r²SCAN run on Sr3AuAl3Ge2 (P-62m) finished: shear modulus = 39.1 GPa, Young's modulus = 95.4 GPa, Poisson ratio = 0.22, density = 5.41 g/cm³, hydrostatic bulk modulus = 56.3 GPa, universal anisotropy index = 0.64
r2SCAN+rVV10 run on C3H7N3O5 (C2/c) finished: shear modulus = 11.8 GPa, Young's modulus = 30.7 GPa, Poisson ratio = 0.30, density = 1.81 g/cm³, hydrostatic bulk modulus = 19.2 GPa, universal anisotropy index = 11
r²SCAN run on Li3Al2 (R-3m) finished: shear modulus = 37.3 GPa, Young's modulus = 85.1 GPa, Poisson ratio = 0.14, density = 1.53 g/cm³, hydrostatic bulk modulus = 38.9 GPa, universal anisotropy index = 1.9
r²SCAN run on Hf2RuPdBi2 (I-42d) finished: shear modulus = 52.1 GPa, Young's modulus = 138 GPa, Poisson ratio = 0.32, density = 12.4 g/cm³, hydrostatic bulk modulus = 130 GPa, universal anisotropy index = 0.00
r²SCAN run on IrSi2 (Cmce) finished: shear modulus = 95.8 GPa, Young's modulus = 250 GPa, Poisson ratio = 0.31, density = 9.36 g/cm³, hydrostatic bulk modulus = 214 GPa, universal anisotropy index = 0.05
r²SCAN run on Pd8Cu2Ge (C2/m) finished: shear modulus = 41.0 GPa, Young's modulus = 114 GPa, Poisson ratio = 0.39, density = 11.1 g/cm³, hydrostatic bulk modulus = 170 GPa, universal anisotropy index = 2.8
r²SCAN run on RhGeSe (P21) finished: shear modulus = 77.1 GPa, Young's modulus = 193 GPa, Poisson ratio = 0.25, density = 7.88 g/cm³, hydrostatic bulk modulus = 129 GPa, universal anisotropy index = 0.42
r²SCAN run on barium magnesium orthosilicate (P63) finished: shear modulus = 35.6 GPa, Young's modulus = 92.8 GPa, Poisson ratio = 0.30, density = 4.00 g/cm³, hydrostatic bulk modulus = 77.9 GPa, universal anisotropy index = 0.07